Relaxed structures from a DFT study of Ga on Si's site near the interface of Si3N4 on the polar faces of GaN

They can include metastable forms and reference structures, such as a clean host or a free molecule. Learned potentials proposed many of the starting structures, and made any amorphous part.

A periodic cell (Ga76H21N146Si49, net moment 1 μB), relaxed in r2SCAN:
292
Lattice="11.4786 0 0 -0.4415 11.4701 0 -0.2932 -0.2245 23.9293" pbc="T T T"
H 7.261 10.299 0.016
N 10.204 1.22 0.485
N 0.071 6.601 0.548
N 9.214 4.384 0.707
N 1.719 0.417 0.848
N 7.039 1.953 0.796
N 3.905 2.678 0.822
N 0.808 3.541 0.848
N 6.146 4.964 0.769
N 2.197 8.843 0.826
N 10.568 9.618 0.783
N 4.342 11.099 0.755
N 3.091 5.758 0.863
N 8.329 7.34 0.922
N 5.293 8.071 0.891
N 7.45 10.393 1.006
Ga 8.781 2.483 1.269
Ga 10.162 7.82 1.338
Ga 9.262 10.954 1.322
Ga 0.44 1.661 1.383
Ga 5.737 3.151 1.419
Ga 10.99 4.854 1.423
Ga 4.777 6.258 1.42
Ga 1.815 7.013 1.362
Ga 0.866 10.166 1.382
Ga 6.568 0.262 1.451
Ga 3.406 0.881 1.457
Ga 2.63 4.06 1.452
Ga 7.872 5.549 1.456
Ga 3.947 9.34 1.471
Ga 7.03 8.608 1.552
N 8.816 2.495 3.282
N 10.99 4.82 3.343
N 1.713 7.08 3.347
N 10.124 7.836 3.306
N 9.239 10.928 3.303
N 6.553 0.191 3.402
N 3.494 0.939 3.405
N 0.378 1.73 3.352
N 5.677 3.251 3.373
N 2.596 3.989 3.399
N 7.892 5.541 3.377
N 4.833 6.312 3.386
N 3.928 9.363 3.395
N 0.832 10.114 3.359
N 7.02 8.607 3.459
Ga 1.701 0.439 3.991
Ga 10.11 1.226 3.999
Ga 7.033 1.988 3.968
Ga 3.922 2.725 4.029
Ga 0.826 3.5 3.998
Ga 9.229 4.261 3.983
Ga 6.12 5.024 4.019
Ga 3.041 5.797 3.977
Ga -0.035 6.594 4.011
Ga 8.368 7.329 4.01
Ga 5.245 8.082 4.049
Ga 2.14 8.855 4.012
Ga 10.547 9.636 3.974
Ga 7.475 10.42 4.006
Ga 4.363 11.15 4.054
N 7.013 1.985 5.936
N 9.219 4.272 5.934
N 3.025 5.803 5.942
N 10.533 9.646 5.935
N 1.693 0.455 5.963
N 10.098 1.222 5.963
N 3.908 2.74 5.978
N 0.814 3.507 5.954
N 6.12 5.031 5.96
N -0.064 6.581 5.958
N 8.347 7.343 5.952
N 5.23 8.098 5.984
N 2.135 8.876 5.962
N 7.459 10.414 5.958
N 4.348 11.159 5.997
Ga 6.564 0.207 6.6
Ga 3.45 0.963 6.622
Ga 0.383 1.729 6.627
Ga 8.767 2.492 6.592
Ga 5.679 3.242 6.592
Ga 2.579 4.022 6.594
Ga 10.982 4.788 6.588
Ga 7.889 5.553 6.56
Ga 4.787 6.301 6.59
Ga 1.713 7.087 6.584
Ga 10.105 7.877 6.598
Ga 7.008 8.625 6.571
Ga 3.896 9.372 6.607
Ga 0.811 10.149 6.619
Ga 9.22 10.909 6.612
N 8.748 2.5 8.546
N 5.66 3.24 8.543
N 10.978 4.795 8.539
N 7.874 5.572 8.495
N 4.78 6.297 8.536
N 1.702 7.098 8.524
N 10.098 7.912 8.548
N 6.989 8.635 8.514
N 3.879 9.367 8.546
N 6.539 0.199 8.561
N 3.437 0.971 8.579
N 0.377 1.729 8.603
N 2.564 4.022 8.551
N 0.805 10.156 8.593
N 9.206 10.915 8.573
Ga 9.191 4.307 9.133
Ga 6.122 5.025 9.144
Ga -0.069 6.606 9.132
Ga 8.323 7.361 9.119
Ga 5.225 8.095 9.127
Ga 10.073 1.231 9.206
Ga 6.982 1.98 9.198
Ga 3.887 2.759 9.206
Ga 0.816 3.52 9.235
Ga 2.998 5.809 9.176
Ga 2.12 8.866 9.219
Ga 7.434 10.404 9.188
Ga 4.312 11.147 9.176
Ga 1.697 0.448 9.287
Ga 10.534 9.685 9.286
N -0.09 6.643 11.049
N 8.32 7.391 11.033
N 9.167 4.351 11.056
N 6.123 5.001 11.09
N 2.976 5.816 11.114
N 5.225 8.074 11.059
N 4.263 11.107 11.117
N 10.035 1.249 11.152
N 6.966 1.963 11.168
N 3.872 2.774 11.162
N 0.792 3.536 11.228
N 2.116 8.845 11.175
N 7.41 10.407 11.155
N 1.704 0.44 11.283
N 10.532 9.755 11.321
Ga 6.463 0.153 11.745
Ga 8.744 2.577 11.711
Ga 10.928 4.88 11.656
Ga 7.843 5.643 11.724
Ga 4.771 6.276 11.651
Ga 10.066 7.907 11.734
Ga 6.977 8.604 11.701
Ga 3.901 9.294 11.745
Ga 3.483 0.983 11.831
Ga 5.647 3.24 11.767
Ga 1.645 7.058 11.802
Ga 0.326 1.723 11.857
Ga 2.563 4.07 11.888
Ga 9.097 11.003 11.881
Ga 0.901 10.11 12.025
H 3.866 1.182 13.447
H 0.179 1.528 13.391
N 4.969 6.149 13.534
N 6.05 -0.051 13.571
N 8.885 2.969 13.563
N 10.741 5.214 13.583
N 8.037 5.815 13.645
N 9.961 7.843 13.628
N 6.947 8.336 13.596
N 1.353 7.125 13.714
N 3.999 8.703 13.725
N 5.513 3.177 13.832
N 2.875 4.318 13.755
N 8.928 -0.008 14
H -0.074 4.545 14.006
N 1.503 9.813 13.976
H 6.48 3.411 14.087
Si 9.096 4.598 14.091
H 4.196 9.64 14.111
Si 8.364 7.467 14.168
Si 5.45 7.647 14.158
Si 4.481 4.712 14.275
Si -0.263 6.848 14.262
H 0.38 2.662 14.43
Si 5.456 1.311 14.506
Si 2.327 8.324 14.471
H 9.239 10.976 14.537
Si 8.75 1.722 14.718
Si 6.856 11.186 14.722
N 0.492 3.398 15.132
Si 2.111 3.924 15.228
N 7.147 1.411 15.271
Si 0.82 10.582 15.277
N 1.433 0.801 15.5
N 10.599 10.637 15.723
N 3.318 2.752 15.777
N 9.165 4.351 15.756
N 4.527 0.465 15.869
N 10.021 1.838 15.912
N 5.635 7.679 15.853
N 8.435 7.938 15.864
N 4.61 4.918 15.987
N -0.423 6.805 16.013
N 2.726 7.961 16.146
N 6.445 10.266 16.115
Si 2.936 1.199 16.225
Si 10.557 3.452 16.169
Si -0.184 0.804 16.298
H 9.023 5.14 16.374
N 1.895 5.216 16.408
Si 6.958 8.595 16.488
H 6.585 2.222 16.772
Si 4.547 3.412 16.801
Si 9.783 7.636 16.917
Si 4.319 7.886 16.868
N 1.232 10.002 16.907
Si 4.965 10.855 16.989
Si 0.451 5.74 17.15
Si 3.395 5.395 17.184
Si -0.412 10.215 17.346
N 5.899 2.627 17.442
N 4.107 9.488 17.507
N 11.05 4.16 17.618
Si 2.409 9.066 17.597
H 6.861 5.894 17.823
N 2.573 1.335 17.884
N -0.156 0.346 18.031
N 10.295 8.928 18.015
N 3.576 3.966 18.134
N 9.446 6.436 18.079
N 4.037 6.675 18.09
N 7.03 8.525 18.143
H 1.977 0.624 18.282
N 0.63 6.731 18.575
N 5.701 0.127 18.661
Si 7.979 6.005 18.768
Ga 7.554 10.465 18.752
Si 2.784 2.683 18.88
Si 5.802 1.842 18.951
Si 10.092 3.842 19.081
N 9.691 2.172 19.264
N 8.448 4.467 19.391
Si 10.608 6.466 19.379
N 2.102 8.792 19.353
Si 10.447 0.64 19.534
H 8.75 2.162 19.652
Si 6.567 8.094 19.712
N 4.182 2.131 19.837
Si 4.293 6.279 19.814
Si 10.232 9.271 19.773
N 9.208 10.628 19.824
N 4.488 11.001 19.778
Si 1.619 7.222 19.955
N 1.566 2.997 20.051
N -0.441 4.924 20.065
N 5.44 4.926 20.173
N 6.533 2.616 20.3
N 2.603 5.821 20.259
N 7.547 6.798 20.272
N 4.946 7.846 20.302
N 6.7 9.684 20.335
N 9.982 7.712 20.359
N 2.255 0.307 20.471
Si 7.165 4.227 20.47
Si 1.23 4.624 20.627
Si 1.821 10.028 20.598
Si 3.926 0.577 20.695
Si 4.979 3.374 20.753
Si 4.904 9.574 20.843
N 0.118 9.814 20.762
Si 1.257 1.552 21.101
N 11.133 0.924 21.234
H -0.254 10.63 21.261
Si 8.755 7.321 21.487
N 0.784 7.306 21.599
H 0.288 8.201 21.591
N 3.246 9.885 21.67
Si 7.375 10.047 21.877
N 8.453 0.252 22.191
N 7.383 4.343 22.215
N 0.847 4.776 22.332
N 4.227 0.935 22.359
N 4.53 3.608 22.374
N 9.609 5.966 22.37
N 8.277 8.681 22.361
N 5.629 10.102 22.435
Si 9.89 1.225 22.544
N 1.768 2.251 22.586
N 10.165 3.006 22.553
H 5.454 6.104 22.572
H 7.683 0.734 22.672
Si -0.105 6.182 22.652
Si 9.012 4.368 22.864
Si 4.162 10.82 22.937
Si 3.499 2.345 23.035
Si 5.796 4.724 22.957
Si 0.44 3.308 23.055
H 1.949 8.613 23.732
H 10.188 9.374 23.691
H 7.985 7.301 23.841
H 5.047 7.899 23.801

A periodic cell (Ga76H21N146Si49, charge +1), relaxed in r2SCAN:
292
Lattice="11.4786 0 0 -0.4415 11.4701 0 -0.2932 -0.2245 23.9293" pbc="T T T"
N 10.183 1.239 0.467
N 0.076 6.61 0.545
N 9.21 4.396 0.701
N 7.016 1.947 0.781
N 3.876 2.694 0.842
N 6.135 4.95 0.757
N 2.185 8.852 0.849
N 10.561 9.628 0.784
N 1.692 0.435 0.859
N 0.8 3.556 0.857
N 3.079 5.765 0.86
N 8.318 7.35 0.893
N 7.434 10.398 0.904
N 4.24 11.133 0.874
N 5.267 8.059 0.955
Ga 8.748 2.491 1.274
Ga 10.157 7.832 1.337
Ga 9.232 10.951 1.298
Ga 6.542 0.245 1.423
Ga 0.415 1.675 1.398
Ga 5.721 3.143 1.431
Ga 10.982 4.866 1.434
Ga 4.766 6.254 1.429
Ga 1.814 7.022 1.388
Ga 0.853 10.18 1.399
Ga 3.352 0.917 1.533
Ga 2.619 4.08 1.477
Ga 7.855 5.556 1.453
Ga 7.01 8.633 1.528
Ga 3.931 9.334 1.539
N 8.799 2.503 3.275
N 10.978 4.828 3.347
N 10.113 7.84 3.297
N 9.22 10.936 3.281
N 6.539 0.189 3.384
N 0.359 1.741 3.358
N 5.663 3.251 3.377
N 2.582 4 3.415
N 7.88 5.548 3.369
N 4.822 6.308 3.396
N 1.703 7.087 3.362
N 7.016 8.616 3.441
N 3.91 9.364 3.448
N 0.819 10.124 3.371
N 3.466 0.958 3.458
Ga 1.676 0.446 4.02
Ga 10.09 1.23 3.995
Ga 7.018 1.983 3.966
Ga 0.813 3.509 4.011
Ga 9.216 4.268 3.983
Ga 6.111 5.025 4.025
Ga 3.033 5.806 3.998
Ga -0.047 6.602 4.018
Ga 8.356 7.338 4.005
Ga 2.122 8.862 4.038
Ga 10.53 9.645 3.968
Ga 7.46 10.425 4.001
Ga 3.909 2.741 4.055
Ga 5.244 8.081 4.054
Ga 4.352 11.16 4.066
N 7.005 1.987 5.932
N 9.212 4.277 5.932
N 8.341 7.348 5.946
N 10.524 9.651 5.931
N 1.681 0.46 5.982
N 10.088 1.226 5.957
N 3.902 2.75 5.997
N 0.807 3.514 5.962
N 6.116 5.033 5.963
N 3.018 5.81 5.956
N -0.071 6.587 5.962
N 5.229 8.1 5.989
N 2.123 8.881 5.981
N 7.452 10.418 5.953
N 4.343 11.166 6.007
Ga 6.559 0.21 6.602
Ga 3.443 0.969 6.628
Ga 0.372 1.736 6.631
Ga 8.759 2.495 6.587
Ga 5.676 3.246 6.597
Ga 2.572 4.03 6.607
Ga 10.974 4.794 6.59
Ga 7.884 5.56 6.559
Ga 4.785 6.305 6.596
Ga 1.705 7.091 6.595
Ga 10.097 7.883 6.597
Ga 7.004 8.629 6.571
Ga 3.893 9.375 6.608
Ga 0.799 10.153 6.629
Ga 9.211 10.913 6.608
N 8.747 2.504 8.542
N 5.662 3.244 8.547
N 10.978 4.801 8.542
N 7.872 5.578 8.495
N 4.78 6.301 8.542
N 1.701 7.101 8.534
N 10.096 7.915 8.548
N 6.99 8.637 8.514
N 3.88 9.368 8.55
N 6.54 0.201 8.563
N 3.436 0.975 8.585
N 0.377 1.734 8.604
N 2.564 4.027 8.561
N 0.804 10.16 8.601
N 9.205 10.917 8.57
Ga 9.191 4.31 9.124
Ga 6.122 5.029 9.144
Ga -0.069 6.612 9.135
Ga 8.323 7.365 9.119
Ga 5.227 8.098 9.128
Ga 10.073 1.234 9.197
Ga 6.982 1.983 9.194
Ga 3.889 2.763 9.205
Ga 0.816 3.524 9.234
Ga 3 5.814 9.181
Ga 2.122 8.869 9.219
Ga 7.435 10.404 9.182
Ga 4.312 11.15 9.171
Ga 1.696 0.453 9.285
Ga 10.533 9.688 9.284
N 9.172 4.353 11.049
N 8.325 7.394 11.037
N 10.044 1.251 11.14
N 6.125 5.004 11.092
N 2.984 5.82 11.121
N -0.084 6.65 11.056
N 5.232 8.077 11.064
N 7.418 10.404 11.15
N 4.267 11.108 11.114
N 6.971 1.963 11.168
N 3.88 2.776 11.165
N 0.799 3.538 11.229
N 2.125 8.848 11.178
N 1.712 0.445 11.287
N 10.538 9.756 11.323
Ga 10.934 4.881 11.639
Ga 6.47 0.15 11.728
Ga 8.753 2.577 11.692
Ga 7.848 5.641 11.71
Ga 4.779 6.281 11.657
Ga 10.069 7.912 11.736
Ga 6.982 8.605 11.702
Ga 3.909 9.296 11.742
Ga 3.493 0.987 11.821
Ga 5.656 3.244 11.763
Ga 1.655 7.062 11.801
Ga 0.329 1.727 11.851
Ga 2.571 4.072 11.882
Ga 9.106 11.008 11.864
Ga 0.908 10.114 12.009
H 3.917 1.19 13.449
H 0.178 1.526 13.387
N 8.911 2.965 13.545
N 4.979 6.155 13.546
N 6.065 -0.078 13.558
N 10.753 5.213 13.57
N 8.04 5.801 13.634
N 9.963 7.838 13.64
N 6.955 8.331 13.605
N 1.37 7.13 13.725
N 4.014 8.704 13.739
N 5.534 3.181 13.838
N 2.894 4.311 13.751
N 8.961 -0.008 13.954
H -0.059 4.543 13.985
N 1.527 9.819 13.973
H 6.5 3.422 14.086
Si 9.109 4.591 14.071
H 4.212 9.648 14.107
Si -0.25 6.84 14.244
Si 8.362 7.443 14.157
Si 5.457 7.649 14.173
Si 4.495 4.713 14.274
H 0.398 2.666 14.402
Si 5.486 1.306 14.48
Si 2.349 8.33 14.475
H 9.27 10.974 14.489
Si 8.767 1.715 14.684
Si 6.9 11.168 14.671
N 0.509 3.394 15.116
N 7.173 1.39 15.239
Si 2.132 3.913 15.216
Si 0.828 10.587 15.257
N 1.437 0.801 15.512
N 9.176 4.338 15.737
N 10.601 10.634 15.69
N 3.333 2.749 15.783
N 4.569 0.477 15.865
N 10.025 1.824 15.899
N 5.644 7.684 15.883
N 8.423 7.873 15.877
N 4.616 4.928 15.99
N -0.404 6.77 15.997
Si 10.566 3.437 16.137
N 6.555 10.241 16.077
Si 2.962 1.19 16.211
N 2.758 7.986 16.169
Si -0.19 0.791 16.283
H 9.028 5.116 16.365
N 1.929 5.2 16.401
Si 6.98 8.586 16.488
H 6.595 2.284 16.74
Si 4.564 3.422 16.793
Si 9.786 7.566 16.875
Si 4.343 7.917 16.909
N 1.215 9.998 16.894
Si 5.086 10.896 16.935
Si 0.482 5.702 17.117
Si 3.419 5.394 17.197
Si -0.43 10.181 17.298
N 5.938 2.706 17.424
N 4.142 9.565 17.522
N 11.062 4.115 17.598
Si 2.431 9.103 17.57
N 2.585 1.302 17.87
H 6.852 5.977 17.885
N 10.223 8.913 17.939
N 11.233 0.276 18.04
N 9.454 6.377 18.044
N 4.073 6.67 18.12
N 3.602 3.944 18.155
N 6.963 8.636 18.195
N 6.302 0.218 18.337
H 1.986 0.595 18.264
N 0.662 6.669 18.541
Si 8.009 5.974 18.791
Ga 7.166 10.445 18.847
Si 5.971 1.791 18.864
Si 2.839 2.631 18.879
Si 10.104 3.798 19.052
N 9.635 2.135 19.234
Si 10.655 6.369 19.313
N 2.04 8.768 19.285
N 8.466 4.445 19.396
Si 10.401 0.629 19.534
Si 10.176 9.184 19.648
H 8.745 2.174 19.73
N 4.286 1.969 19.793
Si 4.31 6.184 19.831
Si 6.572 8.052 19.765
N 8.982 10.573 19.82
Si 1.628 7.208 19.929
N -0.416 4.855 20.049
N 1.636 2.985 20.058
N 5.47 4.828 20.165
N 6.618 2.542 20.281
N 2.613 5.805 20.26
N 7.615 6.814 20.286
N 10.066 7.63 20.255
N 2.2 0.338 20.425
N 4.991 7.711 20.404
Si 7.193 4.169 20.477
N -0.001 9.875 20.543
Si 1.714 10.042 20.463
Si 1.265 4.605 20.625
N 6.642 9.642 20.558
N 3.833 10.377 20.561
Si 5.046 3.249 20.74
Si 3.851 0.562 20.781
Si 1.229 1.565 21.087
H -0.354 10.643 21.123
N 11.093 0.922 21.201
Si 5.024 9.278 21.211
Si 8.902 7.291 21.442
Si 8.088 10.146 21.431
N 0.798 7.32 21.583
H 0.268 8.19 21.56
N 2.87 9.812 21.775
N 8.546 0.293 22.102
N 7.401 4.324 22.21
N 8.675 8.787 22.196
N 4.558 3.507 22.35
N 0.882 4.784 22.327
N 4.156 0.862 22.426
N 9.652 5.957 22.355
N 10.194 3.038 22.544
H 5.419 6.04 22.539
Si 9.916 1.289 22.571
N 1.736 2.234 22.589
H 7.732 0.523 22.678
Si -0.059 6.19 22.667
N 5.253 9.723 22.792
Si 9.025 4.375 22.87
Si 5.79 4.676 22.949
Si 3.472 2.313 23.068
Si 0.458 3.331 23.072
Si 3.946 10.717 23.075
H 10.188 9.366 23.691
H 7.978 7.229 23.81
H 1.944 8.6 23.757
H 6.91 10.056 23.837
H 4.99 8.012 23.873

A periodic cell (Ga76H21N146Si49, net moment 1 μB), relaxed in r2SCAN:
292
Lattice="11.4786 0 0 -0.4415 11.4701 0 -0.2932 -0.2245 23.9293" pbc="T T T"
H 7.204 10.311 0.058
N 10.177 1.213 0.477
N 0.05 6.603 0.535
N 9.194 4.384 0.701
N 7.014 1.947 0.798
N 3.877 2.679 0.821
N 0.78 3.543 0.845
N 6.122 4.955 0.754
N 2.178 8.844 0.84
N 10.548 9.619 0.79
N 4.301 11.106 0.812
N 1.695 0.419 0.858
N 3.071 5.757 0.857
N 8.309 7.338 0.926
N 5.271 8.068 0.914
N 7.425 10.395 1.04
Ga 8.756 2.482 1.269
Ga 10.143 7.82 1.338
Ga 9.242 10.953 1.331
Ga 0.414 1.663 1.381
Ga 5.713 3.148 1.418
Ga 2.605 4.062 1.45
Ga 10.969 4.859 1.42
Ga 7.847 5.546 1.449
Ga 4.757 6.252 1.418
Ga 1.796 7.014 1.358
Ga 0.849 10.166 1.392
Ga 6.537 0.266 1.474
Ga 3.373 0.89 1.486
Ga 3.923 9.334 1.505
Ga 7.009 8.602 1.569
N 8.801 2.496 3.28
N 10.975 4.824 3.34
N 1.7 7.081 3.346
N 10.112 7.837 3.306
N 9.226 10.93 3.309
N 6.536 0.195 3.42
N 3.475 0.945 3.425
N 0.361 1.733 3.351
N 5.661 3.252 3.372
N 2.58 3.991 3.397
N 7.876 5.541 3.372
N 4.819 6.31 3.386
N 3.914 9.362 3.422
N 0.818 10.116 3.367
N 7.007 8.606 3.473
Ga 1.682 0.441 4.001
Ga 10.095 1.229 4.002
Ga 7.019 1.992 3.975
Ga 3.907 2.731 4.036
Ga 0.811 3.504 3.998
Ga 9.215 4.263 3.981
Ga 6.107 5.025 4.02
Ga 3.028 5.798 3.979
Ga -0.046 6.596 4.012
Ga 8.357 7.327 4.013
Ga 2.124 8.854 4.022
Ga 10.534 9.637 3.978
Ga 7.461 10.421 4.014
Ga 5.233 8.078 4.06
Ga 4.347 11.153 4.068
N 7.007 1.99 5.94
N 9.214 4.276 5.932
N 3.02 5.806 5.943
N 10.527 9.648 5.938
N 1.686 0.458 5.97
N 10.091 1.225 5.964
N 3.902 2.745 5.983
N 0.809 3.511 5.953
N 6.114 5.034 5.96
N -0.068 6.584 5.958
N 8.344 7.345 5.954
N 5.225 8.098 5.993
N 2.128 8.878 5.97
N 7.454 10.417 5.964
N 4.342 11.163 6.008
Ga 6.559 0.211 6.605
Ga 3.444 0.968 6.627
Ga 0.378 1.733 6.628
Ga 8.763 2.496 6.592
Ga 5.673 3.247 6.596
Ga 2.574 4.026 6.598
Ga 10.978 4.792 6.588
Ga 7.884 5.556 6.561
Ga 4.782 6.302 6.595
Ga 1.709 7.088 6.589
Ga 10.101 7.879 6.601
Ga 7.005 8.626 6.574
Ga 3.891 9.374 6.613
Ga 0.806 10.151 6.625
Ga 9.216 10.912 6.614
N 8.752 2.506 8.544
N 5.662 3.245 8.544
N 10.983 4.801 8.539
N 7.875 5.577 8.495
N 4.783 6.301 8.541
N 1.707 7.101 8.528
N 10.102 7.915 8.549
N 6.994 8.639 8.516
N 6.542 0.204 8.564
N 3.439 0.976 8.581
N 0.382 1.735 8.6
N 2.568 4.027 8.554
N 3.883 9.37 8.551
N 0.809 10.159 8.596
N 9.21 10.918 8.573
Ga 9.197 4.313 9.128
Ga 6.125 5.028 9.148
Ga -0.062 6.612 9.137
Ga 8.328 7.365 9.12
Ga 5.229 8.1 9.13
Ga 10.078 1.236 9.2
Ga 6.986 1.987 9.195
Ga 3.89 2.762 9.211
Ga 0.821 3.524 9.235
Ga 3.003 5.813 9.182
Ga 2.126 8.869 9.223
Ga 7.439 10.408 9.188
Ga 4.314 11.152 9.18
Ga 1.7 0.452 9.289
Ga 10.539 9.689 9.289
N 8.334 7.396 11.034
N 10.049 1.256 11.14
N 9.181 4.361 11.051
N 6.133 5.004 11.094
N 2.99 5.823 11.12
N -0.073 6.652 11.055
N 5.238 8.08 11.062
N 4.271 11.113 11.117
N 6.979 1.973 11.165
N 3.883 2.777 11.164
N 0.805 3.541 11.228
N 2.132 8.85 11.179
N 7.422 10.413 11.154
N 1.711 0.444 11.276
N 10.545 9.759 11.321
Ga 6.471 0.163 11.732
Ga 8.761 2.584 11.696
Ga 10.943 4.886 11.65
Ga 7.855 5.647 11.72
Ga 4.785 6.284 11.656
Ga 10.078 7.914 11.736
Ga 6.992 8.609 11.7
Ga 3.917 9.302 11.749
Ga 5.656 3.243 11.767
Ga 1.663 7.066 11.812
Ga 3.486 0.986 11.855
Ga 0.337 1.727 11.852
Ga 2.578 4.073 11.889
Ga 9.114 11.013 11.876
Ga 0.918 10.117 12.022
H 3.808 1.158 13.437
H 0.189 1.536 13.388
N 8.932 2.976 13.545
N 4.995 6.159 13.538
N 6.092 -0.019 13.566
N 10.768 5.225 13.579
N 8.058 5.812 13.639
N 9.98 7.847 13.633
N 6.973 8.334 13.593
N 1.384 7.136 13.731
N 4.032 8.712 13.735
N 2.895 4.33 13.756
N 5.545 3.182 13.851
N 9 -0.002 13.95
H -0.044 4.555 13.997
N 1.545 9.819 13.974
H 6.511 3.445 14.081
Si 9.126 4.601 14.079
H 4.228 9.65 14.119
Si 8.382 7.46 14.166
Si 5.478 7.654 14.169
Si 4.494 4.729 14.28
Si -0.237 6.857 14.262
H 0.416 2.678 14.42
Si 5.571 1.346 14.542
Si 2.365 8.336 14.488
H 9.306 10.98 14.495
Si 8.817 1.726 14.691
Si 6.936 11.18 14.669
N 0.522 3.411 15.127
Si 2.137 3.942 15.234
N 7.232 1.407 15.258
Si 0.873 10.596 15.272
N 1.496 0.813 15.487
N 9.186 4.347 15.744
N 10.65 10.655 15.7
N 3.345 2.782 15.791
N 4.625 0.527 15.884
N 10.072 1.84 15.893
N 5.67 7.686 15.868
N 8.451 7.906 15.873
N 4.605 4.964 15.987
N -0.404 6.806 16.008
N 6.579 10.247 16.048
Si 3.002 1.214 16.218
Si 10.585 3.459 16.156
N 2.776 7.998 16.173
Si -0.124 0.819 16.277
H 9.039 5.136 16.36
N 1.905 5.239 16.409
Si 6.997 8.601 16.489
H 6.623 2.371 16.766
Si 4.561 3.466 16.811
Si 9.806 7.629 16.903
Si 4.368 7.934 16.892
N 1.266 10.02 16.911
Si 5.158 10.924 16.956
Si 0.461 5.75 17.15
Si 3.4 5.436 17.186
Si -0.38 10.224 17.326
N 5.943 2.761 17.437
N 4.185 9.584 17.474
N 11.065 4.171 17.606
Si 2.481 9.138 17.61
H 6.87 5.961 17.805
N 2.607 1.329 17.874
N -0.131 0.361 18.01
N 10.292 8.941 17.97
N 3.578 3.993 18.148
N 9.455 6.447 18.078
N 4.067 6.696 18.108
N 6.97 8.633 18.173
N 6.418 0.269 18.301
H 1.996 0.624 18.259
N 0.622 6.739 18.573
Si 7.987 6.009 18.758
Si 5.994 1.812 18.864
Si 2.828 2.672 18.876
Ga 7.296 10.475 18.915
Si 10.093 3.861 19.052
N 9.672 2.192 19.206
N 2.126 8.787 19.348
N 8.45 4.48 19.374
Si 10.608 6.483 19.389
Si 10.418 0.663 19.472
N 9.068 10.681 19.644
H 8.768 2.2 19.678
Si 6.508 8.065 19.733
Si 10.146 9.3 19.695
N 4.272 2.048 19.775
Si 4.277 6.208 19.821
Si 1.621 7.225 19.934
N 1.604 2.984 20.054
N -0.443 4.923 20.055
N 4.152 10.687 20.067
N 5.442 4.865 20.162
N 6.612 2.588 20.282
N 2.583 5.806 20.254
N 7.524 6.787 20.256
N 9.931 7.745 20.335
N 4.911 7.746 20.376
N 6.588 9.615 20.449
N 2.236 0.309 20.51
Si 7.172 4.231 20.458
Si 1.23 4.613 20.618
N 0.061 9.856 20.625
Si 1.817 10.02 20.593
Si 3.91 0.593 20.702
Si 5.037 3.288 20.73
Si 4.793 9.402 21.017
Si 1.222 1.544 21.098
N 11.075 0.919 21.194
H -0.298 10.651 21.165
Si 8.733 7.317 21.48
H 0.233 8.194 21.536
N 0.74 7.307 21.557
N 3.07 9.687 21.893
Si 7.285 9.988 21.968
N 8.398 0.203 22.212
N 7.368 4.347 22.207
N 4.54 3.535 22.344
N 0.827 4.771 22.324
N 9.593 5.962 22.35
N 4.185 0.887 22.38
N 8.247 8.652 22.388
Si 9.845 1.205 22.537
N 10.135 2.993 22.543
N 1.725 2.236 22.591
H 5.392 6.066 22.55
Si -0.123 6.181 22.637
N 5.534 9.992 22.559
H 7.633 0.714 22.673
Si 8.993 4.364 22.859
Si 5.768 4.696 22.939
Si 3.469 2.317 23.037
Si 4.062 10.769 23
Si 0.412 3.305 23.053
H 1.957 8.64 23.747
H 10.177 9.378 23.698
H 7.963 7.309 23.846
H 5.022 7.921 23.825
